Simulation summary

[r2SCAN+rVV10] polar orthorhombic (Pca21) HfO2 with Zr on 75% of the cation sites, with the dopants filling adjacent cation planes in turn, normal to the polar phase's a axis, stress-free, Zr24Hf8O64 cell, uniform polarization reversal with the polar and spacer layers swapping roles: mean anion–cation relative displacement = 0.576 Å, path-averaged effective charge of an anion = -1.96 e
[r2SCAN ΔSCF] wurtzite GaN (P63mc), O on N's site next to Zn on Ga's site, charge 0, atom: Ga with 3 N at 1.92 to 1.93 Å and 1 O at 1.96 Å, 2.0 Å from the defect (remark: such values missed their lab check, which had only other elements): E_B(Ga 2p) − E_B(Ga 2p, perfect crystal) = 0.45 eV, initial-state Ga 2p binding-energy shift with respect to the pristine crystal = 0.36 eV, core-hole screening component of the gallium 2p XPS chemical shift vs. the defect-free crystal = 0.09 eV
[r2SCAN + a wind-force scattering model] Mo (Im-3m), jump of one solute In atom into a neighboring Mo vacancy, 2.73 Å jump with fractional vector 0.5, 0.5, 0.5 (remark: this method missed its lab check; its sign is often wrong in transition metals): electromigration wind-force coefficient K, Z*_wind × ρ, with j parallel to the jump vector (negative = force in the direction of electron flow) = 31 μΩ·cm
[DFT-r2SCAN] HfO2 (P21/c), baddeleyite structure, axes a < b < c, β = 100°, in shear on (011) along [100], other stresses relaxed: Hf-O bond length (most elongated bond of this type) under a shear strain of 11.4% = 2.446 Å, Hf-O bond length (most elongated bond of this type) under a shear strain of 11.8% = 2.476 Å
[RPBE//rev-vdW-DF2] Ru(PhEt)(chd) adsorbed on Ru(10-15), PhEt: ethylbenzene, chd: 1,3-cyclohexadiene (remark: the same calculation in rev-vdW-DF2 missed its lab check; a bond is so stretched that an adsorbate may be little more than its pieces; some starts fell apart, so it may be short-lived): adsorption energy E_ads (negative = bound) = -2.42 eV, formation energy w.r.t. Ru(s) + CH4(g) + H2(g) = 14.45 eV
[RPBE//r2SCAN+rVV10] 4H-polytype SiC(000-1) otherwise covered by H, reaction SiH2(g) + CH3* → CH2(SiH3)* (insertion in a surface bond) at a surface C atom, a neighbouring C bears H, 0.98 nm² cell (remark: not checked against measurements): activation barrier relative to the adsorbed state = 0.84 eV, ΔE‡_rev = 2.49 eV
[rev-vdW-DF2//r2SCAN+rVV10] HfCp2Me2 adsorbed on β-Si3N4(0001) with 6.0 F and 6.0 NH per nm², coverage 0.67 per nm², intact (remark: not checked against measurements; at best metastable, as a reacted form is lower in r2SCAN+rVV10): adsorption energy (negative if bound) = -0.48 eV
[scalar-relativistic LDA] an isolated pair of neutral Be and Sr atoms, lowest electronic state found, relative to the separate atoms (remark: not checked against measurements): interaction energy at a separation of 0.8 Å = 93.06 eV, interaction energy at a separation of 0.9 Å = 61.90 eV, interaction energy at a separation of 1 Å = 41.25 eV, interaction energy at a separation of 1.1 Å = 27.66 eV, interaction energy at a separation of 1.2 Å = 18.83 eV, interaction energy at a separation of 1.3 Å = 13.15 eV
[transition-state theory on HSE06-D3(BJ)//r2SCAN+rVV10] methyl-terminated amorphous SiO2 with residual OH (2.8 Si-CH3 and 1.4 OH per nm²), a model of SiOCH, reaction [CH3O3S]* + Ru(tmm)(CO)3 → [CH3O3S]Ru(tmm)(CO)2* + CO (Ru(tmm)(CO)3 = tricarbonyl(trimethylenemethane)ruthenium) at a full inhibitor layer of methanesulfonic acid (bound by MeSO3H + OH* → CH3SO3* + H2O; 0.7 per nm²), 1.45 nm² cell, gas at 10 Pa (remark: not checked against measurements; an unconfirmed saddle; one patch of a glass that a learned potential made; the slab may have a lower form; with estimated vibrations): log10 of the net rate per site in s⁻¹ at 150 °C, for this reaction in the absence of competing ones = -17.9, log10 of the net rate per site in s⁻¹ at 250 °C, for this reaction in the absence of competing ones = -14.6, log10 of the net rate per site in s⁻¹ at 350 °C, for this reaction in the absence of competing ones = -12.3
[HSE06 on r2SCAN geometries] indium zinc oxide (amorphous, 1 In per 2 Zn), Zn atom (neighbours O at 1.91, 1.97 and 2.00 Å; H at 1.64 Å; nearest metal Zn at 2.72 Å; 1.64 Å from the defect) at an O vacancy holding one H (charge 0; as H on metal; the missing O was bonded to 1 In and 3 Zn; nearest metals Zn at 2.0 Å, Zn at 2.2 Å, Zn at 2.3 Å, In at 2.4 Å and Zn at 2.7 Å) (remark: a learned potential made the glass; it may ionize in a larger cell; this form is never the stable one in HSE06): s-projected atomic spin population (PAW sphere) = 0.003 electrons, p-orbital spin population in the atom's PAW sphere = 0.005 electrons, on-site d spin population (PAW sphere) = 0.001 electrons
[r2SCAN ΔSCF on HSE06 geometries] Si0.75Ge0.25(001) channel strained to Si with HfO2/SiO2 as gate dielectric, O atom (bonded to 2 Si at 1.64 to 1.68 Å with an angle of 143°; 5.7 Å from the defect's centre; 0.1 Å into the Si0.75Ge0.25 from the Si0.75Ge0.25/SiO2 interface at the channel's upper face) at interstitial H (charge -1; 1.4 Å into the amorphous SiO2 from the Si0.75Ge0.25/SiO2 interface at the channel's upper face) in a stack (remark: atoms' shifts narrowly missed their lab check; one small model of the interface; the alloy is an ordered stand-in): defect-induced shift in the O 1s binding energy of the same atom = -0.37 eV
[r2SCAN+rVV10] H/Si(110) at a coverage of one H on every top-layer Si atom, etch step (*Si)(*SiH)2SiF + HF(g) + HF(g) → (*SiH)2SiF2 + *SiH + HF(g) (HF breaking the Si-Si back bond, with a second HF as the proton's relay), 1.25 nm² cell: interatomic distance between the newly bonded Si and F atoms in the product = 1.60 Å, interatomic distance between the newly bonded Si and H atoms in the product = 1.49 Å
[HSE06 on r2SCAN geometries] amorphous Ga2O3 (a-Ga2O3), Ga atom (neighbours O at 1.89, 1.90, 2.00, 2.01 and 2.06 Å; nearest metal Ga at 2.96 Å; 2.02 Å from the defect) at an O vacancy (charge +1; the missing O was bonded to 3 Ga; nearest metals Ga at 1.7 Å, Ga at 1.9 Å, Ga at 2.0 Å, Ga at 3.1 Å and Ga at 3.4 Å) (remark: a learned potential made the glass; this form is never the stable one in HSE06): s-projected atomic spin population (PAW sphere) = 0.007 electrons, p-orbital spin population in the atom's PAW sphere = 0.007 electrons, on-site d spin population (PAW sphere) = 0.005 electrons
[DFT (LDA)] zincblende AlN with 33.3% Gd cation substitution, stress-free, one quasi-random Al32Gd16N48 cell (remark: not checked against measurements): energy relative to the wurtzite-type (B4) structure = 83.0 meV per formula unit
[scalar-relativistic r2SCAN] isolated neutral B–B atom pair, lowest electronic state found: highest occupied molecular orbital energy at a separation of 0.25 Å = -11.99 eV, highest occupied molecular orbital energy at a separation of 0.3 Å = -11.88 eV, highest occupied molecular orbital energy at a separation of 0.35 Å = -11.72 eV, highest occupied molecular orbital energy at a separation of 0.4 Å = -11.50 eV, highest occupied molecular orbital energy at a separation of 0.45 Å = -11.12 eV, highest occupied molecular orbital energy at a separation of 0.5 Å = -10.81 eV
[RPBE] one O atom adsorbed on bare β-Mo2N-type tetragonal W2N(001) (remark: the same calculation in r2SCAN+rVV10 missed its lab check on barriers; the surface is metastable, as it has a lower form): surface migration energy by the hopping mechanism, easiest direction = 0.682 eV, ΔE_hop, second easiest direction = 0.687 eV
[LAK on r2SCAN geometries] amorphous In-Ga oxide (In:Ga = 1:5), Ga atom (neighbours O at 1.84, 1.85, 1.86 and 1.89 Å; nearest metal Ga at 3.28 Å; 3.02 Å from the defect) at interstitial H (charge 0; as unbonded H; nearest metals Ga at 2.2 Å, Ga at 2.9 Å, Ga at 3.0 Å, Ga at 3.1 Å and Ga at 3.1 Å) (remark: a learned potential made the glass; this form is never the stable one in HSE06): s-projected atomic spin population (PAW sphere) = -0.001 electrons, p-orbital spin population in the atom's PAW sphere = -0.001 electrons, on-site d spin population (PAW sphere) = 0.000 electrons
[harmonic transition-state theory on RPBE//rev-vdW-DF2] reaction of an adsorbed oxygen atom with NH2* to produce surface-bound NH and OH species on the Si-terminated C49-TiSi2(021) facet (unit cell with a < c < b): log10 k_fwd (s⁻¹ per site, unit coverages) at 200 °C = 5.4, log10 k_fwd (s⁻¹ per site, unit coverages) at 300 °C = 6.7, log10 k_fwd (s⁻¹ per site, unit coverages) at 400 °C = 7.6, lg(k_rev/s⁻¹) at 300 °C, site-normalised, unit coverages = 10.9
[B2GP-PLYP-D3(BJ)//ωB97X-D3(BJ)] gaseous MoCp2Me2⁻, doublet, anion of: bis(cyclopentadienyl)dimethylmolybdenum: quartet-state electronic energy with respect to the doublet state = 0.48 eV
[DFT (LDA)] polar orthorhombic (Pca21) HfO2 with Al on 12.5% of the cation sites and compensating vacancies on 3.12% of the O sites, stress-free, one quasi-random Hf28Al4O62 cell (remark: a more distorted form of the stress-free polar phase is lower): mean static relative permittivity at constant strain = 22.6, static k value along the long a-axis at fixed strain = 18.6, strain-clamped static dielectric constant ε_bb = 23.6, static relative permittivity ε_r along the polar c-axis at constant strain = 25.6
[r2SCAN-D4//ωB97X-D3(BJ)] the gas-phase dissociative ionization e⁻ + ZnMe(CF3) → ZnMe + CF3⁺ + 2 e⁻ (remark: not checked against measurements): thermochemical threshold E_th(0 K) = 12.11 eV
[DFT (LDA)] bilayer ZrSe2 stacked AbC AcB with one layer rotated in plane by 180°, under a vertical pressure of 1 GPa, sites lettered from the bottom, anions in capitals (remark: not checked against measurements; rough, as the gap is nearly or fully closed): d_int (distance between the layers' facing atomic planes) = 2.818 Å, ΔV (top vacuum − bottom vacuum) = 129.6 mV, rigid-layer shear mode frequency = 16.2 cm^-1, rigid-layer breathing mode frequency = 41.9 cm^-1, atom-averaged electrostatic potential of the upper layer minus that of the lower layer = 105.8 mV
[HSE06 on r2SCAN geometries] amorphous InGaZnO4 of low density (5.53 g/cm³), O atom (bonded to 1 In, 1 Ga and 1 Zn; 3.35 Å from the defect) at an O vacancy holding one H (charge +1; as H on metal; the missing O was bonded to 2 In, 1 Ga and 1 Zn; nearest metals Ga at 1.8 Å, In at 2.2 Å, In at 2.6 Å, Zn at 3.6 Å and Zn at 3.7 Å) (remark: such values missed their lab check; a learned potential made the glass; includes a lasting rearrangement of the glass): C_Q(¹⁷O) = -5.02 MHz
[r2SCAN+rVV10] free-standing (011) slab of polar orthorhombic (Pca21) Hf0.5Zr0.5O2 with 8 cation layers, polar axis c, Hf and Zr in alternate planes, with 4 H2O taken up on each face and 1 × (H⁺ taken off on the positive face and H⁺ added on the negative face) per 37 Å² cell (remark: not checked against measurements; some molecules are loosely bound and turn easily; sensitive to the arrangement of H): ΔE_vac (P+ surface minus P− surface) = 1.26 eV
[B2GP-PLYP-D3(BJ)//ωB97X-D3(BJ)] reaction BiBr3(g) → BiBr2(g) + Br(g) (remark: not checked against measurements): bond dissociation energy (BDE) at 0 K = 2.56 eV
[RPBE on r2SCAN+rVV10 geometries] single magnesium adatom on an unsupported perfect monolayer of h-BN (remark: the same calculation in r2SCAN+rVV10 missed its lab check): E_ads at the most favorable site, referenced to the isolated atom, positive for binding = -0.05 eV, saddle-point energy for permeation relative to the free atom = 6.75 eV
[PBE0-D3(BJ)/SMD//B3LYP-D4] the aqueous oxidation of the Si-H bond of Si(OSiH3)(SiH3)2-H (a cluster model of silicon's native oxide) by H2O2, 3 further explicit waters, etchant at 1 mol/L, multistep oxidation (remark: this method missed its lab check; the change with temperature is unreliable): log10(k_Eyring/s⁻¹) per bond at 80 °C with 1 mol/L etchant = -5.0
[DFT-PBEsol] rock-salt MgO with 1 Be for Mg in 16 formula units, (111) film at -1% biaxial strain, space group Cm, pseudocubic axes a ≤ b ≤ c (remark: the same calculation in PBEsol on the r2SCAN+rVV10 structure missed its lab check): ε_∞ along a = 3.18, high-frequency dielectric constant along b = 3.18, high-frequency relative permittivity parallel to the c axis = 3.19
[DFT-r2SCAN] wurtzite AlN co-doped with Ca (33.3% of cation sites) and V (16.7% of cation sites), stress-free, one quasi-random Al24Ca16V8N48 cell (remark: not checked against measurements): a lattice parameter = 3.334 Å, unit-cell edge c = 5.342 Å
[harmonic transition-state theory on r2SCAN+rVV10//rev-vdW-DF2] reaction Mo(cyclo[CCHCHCHCHCH])* → Mo* + cyclo[CCHCHCHCHCH]* on Si-terminated hexagonal MoSi2(10-11) (remark: the same calculation in rev-vdW-DF2 missed its lab check on barriers; the saddle has no imaginary mode on a rigid slab): log10 of the forward rate constant in s⁻¹ at 200 °C = -7.0, log10 of the forward rate constant in s⁻¹ at 300 °C = -3.3, log10 of the forward rate constant in s⁻¹ at 400 °C = -0.7, lg(k_rev/s⁻¹) at 300 °C, site-normalised, unit coverages = 9.8
[rev-vdW-DF2//r2SCAN+rVV10] clean Cu(111) surface after uptake of 4.6 Br atoms/nm², removal of one surface atom as CuBr(g), 0.66 nm² cell (remark: not checked against measurements; an upper bound): removal energy at the easiest site found, with any ligands taken from the surface = 4.05 eV
[transition-state theory on rev-vdW-DF2//r2SCAN+rVV10 (no better than guessing on published processes)] bare Cu(111) versus amorphous SiO2 with 4.1 Si-CH3 per nm², initial uptake of methoxo(methyl)bis(methylcyclopentadienyl)hafnium with no inhibitor, precursor at 10 Pa (remark: this method missed its lab check on sticking probabilities; first steps on ideal surfaces, not a film's selectivity; one patch of a glass that a learned potential made; the limits are for a further step that takes 1 s or no time; the slab may have a lower form; this approach missed its lab check on selectivity; uptake on Cu(111) may be too high; uptake on methylated SiO2 may be too low): lower limit of log10 of the uptake rate on Cu(111) over that on methylated SiO2 (150 °C) = 14.2, lower limit of log10 of the uptake rate on Cu(111) over that on methylated SiO2 (250 °C) = 11.6, lower limit of log10 of the uptake rate on Cu(111) over that on methylated SiO2 (350 °C) = 9.8, upper limit of log10 of the uptake rate on Cu(111) over that on methylated SiO2 (150 °C) = 22.5, upper limit of log10 of the uptake rate on Cu(111) over that on methylated SiO2 (250 °C) = 18.3, upper limit of log10 of the uptake rate on Cu(111) over that on methylated SiO2 (350 °C) = 15.5